wurtzite InN, at 3 GPa
functional: GGA-PBEsol
change in volume: -2.079 %